Calculated properties

Formula & Space group & Case & Method & Remark & Substitution energy E_sub [eV] \\
\hline
alpha-quartz SiO2 & P3_221, no. 154 & silicon-site lead (Pb_Si), sublattice concentration 1/9 & GGA-PBEsol & - & 7.50 \\
Nb2W2S7Te & P3m1, no. 156 & tungsten-site antimony (Sb_W) (site 2 of 2), sublattice concentration 1/6 & HSE06+D3(BJ) & doubtful: the cells may differ in a second way, such as a distortion that only some of them made, so their differences needn't come from the stated change & 4.94 \\
YZnSn & P6_3/mmc, no. 194 & yttrium-site calcium (Ca_Y) (next to 6 Zn), sublattice concentration 1/12 & GGA-PBEsol & doubtful & 0.53 \\
fergusonite YNbO4 & C2/c & Sn substituting for Nb, 1 in 4 & HSE06 & - & 7.38 \\
In2Ge2O7 & Fd-3m & Sr substituting for In, 1 in 8 & r2SCAN+rVV10 & - & -0.85 \\
HfTaNbC3 & P4mm & W substituting for Ta (site 2 of 2), 1 in 8 & r2SCAN+D3(BJ)+SOC & doubtful: it includes the strain energy of another functional's geometry & 1.96 \\
GaAlTeS & P3m1, no. 156 & tellurium-site bismuth (Bi_Te), sublattice concentration 1/9 & rVV10 & - & 1.34 \\
Mg2ScWO6 & R3, no. 146 & magnesium-site lithium (Li_Mg) (site 2 of 2), sublattice concentration 1/8 & PET-OMAD-S (machine-learned potential) & - & -0.18 \\
Zr4InN3 & P6_3/mmc, no. 194 & nitrogen-site carbon (C_N) (site 2 of 2), sublattice concentration 1/18 & r²SCAN & - & 1.31 \\
Zr6VSb2 & P31m & Si substituting for Sb, 1 in 6 & LDA & doubtful: it includes the strain energy of another functional's geometry & 0.17 \\
Ca8As5P & I-4, no. 82 & arsenic-site silicon (Si_As) (site 1 of 2), sublattice concentration 1/10 & PET-MAD-S 1.6 (machine-learned potential) & - & 2.25 \\
Sr2Rh4CuSb3 & C222, no. 21 & rhodium-site cobalt (Co_Rh) (site 1 of 3), sublattice concentration 1/12 & r²SCAN & doubtful & 1.06 \\
β-MgMoO4 & - & magnesium-site gold (Au_Mg) (site 2 of 2), sublattice concentration 1/4 & r²SCAN & - & 7.98 \\
In2Ga6Se7S & - & selenium-site iodine (I_Se) (site 1 of 7) in a sheet, sublattice concentration 1/14 & GGA-PBEsol & - & 1.35 \\
Zr5Ge4 & P6_3/mcm, no. 193 & zirconium-site tantalum (Ta_Zr) (7-fold site), sublattice concentration 1/20 & HSE06 & doubtful: it includes the strain energy of another functional's geometry & 1.11 \\
TiWCo4 & P-6m2, no. 187 & titanium-site scandium (Sc_Ti), sublattice concentration 1/6 & r²SCAN & - & 0.25 \\